Computed values

ωB97M-V/SMD//B3LYP-D4 with 12 explicit outer waters predicts that [Fe(CN)2(H2O)4] in aqueous solution (octahedral, quintet, ligand bound by 2 C; ligand, in any protonation state: cyanide) has a sum of IAO charges on the outer-shell water molecules of 0.28 e.